Calculated properties

amorphous InGaZnO4 of low density (5.53 g/cm³), 96 O atoms, defect-free, quenched sample 4; r²SCAN (remark: not checked against measurements; a learned potential made the glass); O 1s XPS binding energy shift from the all-O average (initial-state approximation, mean of the 10 sites bonded to 2 Ga and 1 Zn): 0.16 eV; O 1s XPS binding energy shift from the all-O average (initial-state approximation, mean of the 4 sites bonded to 1 Ga and 2 Zn): -0.49 eV; O 1s XPS binding energy shift from the all-O average (initial-state approximation, mean of the 10 sites bonded to 2 In and 1 Ga): -0.08 eV; initial-state ⟨ΔEB⟩ for O 1s (7 sites coordinated by 2 In, 1 Ga and 1 Zn, relative to ⟨EB⟩ of all O sites): 0.32 eV; O 1s XPS binding energy shift from the all-O average (initial-state approximation, mean of the 4 sites bonded to 2 In and 1 Zn): -0.40 eV; O 1s XPS binding energy shift from the all-O average (initial-state approximation, mean of the 4 sites bonded to 2 In and 2 Zn): 0.04 eV